First-principles data

CsCl-type ThTe (100)/enargite Cu<sub>3</sub>AsS<sub>4</sub> (010) junction by r2SCAN+rVV10 → shortest distance across the interface 2.74 Å, dipole potential step across the interface -1.22 eV
Im-3m Cr(100) on P42/mnm GeO2(100) by r2SCAN+rVV10 (remark: this method failed a lab check: work of separation) → interface separation energy 3.53 J m-2
LaOCl/MoSTe vdW heterojunction by HSE06 with r2SCAN's spin-orbit shift → calculated energy gap of MoSTe 1.49 eV, calculated energy gap of LaOCl 5.90 eV
Fm-3m K2O(111) on P63/mmc SrIn2P2(0001) by r2SCAN+rVV10 → interface separation energy 0.336 J m-2, shortest distance across the interface 3.35 Å, dipole potential step across the interface -2.33 eV
orthorhombic PdP<sub>2</sub>O<sub>6</sub> (210) with an α-Al (100) overlayer by r2SCAN+rVV10 with HSE06 band edges (remark: this method failed a lab check: a barrier's change between two metals on one substrate) → n-SBH 3.04 eV, p-SBH 0.916 eV
KTaO3/YInO3 on SrTiO3(001) by a dielectric-dependent hybrid with spin–orbit coupling (remark: this method failed a lab check: barrier for electrons) → barrier height for electrons going from KTaO<sub>3</sub> to YInO<sub>3</sub> 1.41 eV
rhombohedral Sb<sub>2</sub>Te<sub>3</sub> (0001)/rhombohedral UO<sub>2</sub>F<sub>2</sub> (0001) junction by r2SCAN+rVV10 → interface separation energy 0.298 J m-2, shortest distance across the interface 3.46 Å, dipole potential step across the interface -1.75 eV
tetragonal CuGaS<sub>2</sub> (110)/cubic Si (100) junction, fit 3 by r2SCAN+rVV10 → interface separation energy 1.19 J m-2, shortest distance across the interface 2.16 Å, dipole potential step across the interface 0.301 eV
L21 Co<sub>2</sub>FeAl (110)/fcc Pt (110) junction by r2SCAN+rVV10 → interface separation energy 4.90 J m-2, shortest distance across the interface 2.47 Å, ΔΦ (Co<sub>2</sub>FeAl relative to Pt) -0.571 eV
rhombohedral CdCN<sub>2</sub> (01-12) on a hexagonal MoSe<sub>2</sub> (0001) substrate by r2SCAN+rVV10 with HSE06 band edges → barrier height for holes going from CdCN<sub>2</sub> to MoSe<sub>2</sub> -0.0298 eV, barrier height for electrons going from MoSe<sub>2</sub> to CdCN<sub>2</sub> 2.17 eV
tetragonal MoSi<sub>2</sub> (001)/tetragonal CuMnAs (100) junction by r2SCAN+rVV10 → interface separation energy 2.38 J m-2, shortest distance across the interface 2.32 Å, ΔΦ (MoSi<sub>2</sub> relative to CuMnAs) 0.278 eV
HfSSe on InSe by r2SCAN+rVV10 with HSE06 band edges (remark: this method failed a lab check: barrier for holes) → barrier height for holes going from InSe to HfSSe -0.279 eV
I4/mcm Zr2Ni(101) on I4/mmm Sr2ZnN2(110) by r2SCAN+rVV10 → shortest distance across the interface 1.92 Å, dipole potential step across the interface 1.35 eV
P63mc MgTe(11-20) on P-3m1 CaZn2P2(10-11) by r2SCAN+rVV10 with HSE06 band edges → barrier height for holes going from MgTe to CaZn<sub>2</sub>P<sub>2</sub> -0.963 eV, barrier height for electrons going from CaZn<sub>2</sub>P<sub>2</sub> to MgTe 0.653 eV
tetragonal AlInP<sub>2</sub> (100) [zincblende (110)]/tetragonal CuGaS<sub>2</sub> (101) junction by r2SCAN+rVV10 → interface separation energy 1.12 J m-2, shortest distance across the interface 2.19 Å, dipole potential step across the interface 0.0351 eV
body-centered tetragonal In (001)/orthorhombic V<sub>3</sub>B<sub>4</sub> (001) junction, fit 2 by r2SCAN+rVV10 → interface separation energy 3.25 J m-2, shortest distance across the interface 2.67 Å, ΔΦ (In relative to V<sub>3</sub>B<sub>4</sub>) 0.0350 eV
body-centered tetragonal In (110)/orthorhombic PdSi (111) junction by r2SCAN+rVV10 → interface separation energy 1.92 J m-2, shortest distance across the interface 2.69 Å, ΔΦ (In relative to PdSi) -0.441 eV
orthorhombic GeAsSe (001)/cubic PbSe (100) junction by r2SCAN+rVV10 → interface separation energy 0.338 J m-2, shortest distance across the interface 3.40 Å, dipole potential step across the interface 0.00949 eV
hexagonal MoN (10-10)/cubic BeS (110) junction by r2SCAN+rVV10 (remark: this method failed a lab check: work of separation) → interface separation energy 0.931 J m-2
orthorhombic AlInN<sub>2</sub> (100) [wurtzite (11-20)] on a tetragonal CuGaS<sub>2</sub> (101) substrate by r2SCAN+rVV10 with HSE06 band edges → barrier height for holes going from AlInN<sub>2</sub> to CuGaS<sub>2</sub> -1.33 eV, barrier height for electrons going from CuGaS<sub>2</sub> to AlInN<sub>2</sub> -1.00 eV
MnCo8 (I4/mmm) by r2SCAN → cell volume per atom 11.2 Å³ per atom
Al<sub>2</sub>Os (No. 139) by r2SCAN → minimal coincident interface area (MCIA) with Si(111) at 2% tolerance 205 Å², in-plane strain for the best simple epitaxial match to the silicon (111) substrate 19.8 %
tetragonal ZnF<sub>2</sub> (100)/rhombohedral InBO<sub>3</sub> (10-14) junction by r2SCAN+rVV10 → interface separation energy 1.02 J m-2, shortest distance across the interface 1.90 Å, dipole potential step across the interface 0.393 eV
hexagonal MoTe<sub>2</sub> (0001) on a rhombohedral CdCN<sub>2</sub> (11-20) substrate by r2SCAN+rVV10 with HSE06 band edges → barrier height for holes going from MoTe<sub>2</sub> to CdCN<sub>2</sub> 0.0633 eV, barrier height for electrons going from CdCN<sub>2</sub> to MoTe<sub>2</sub> -2.33 eV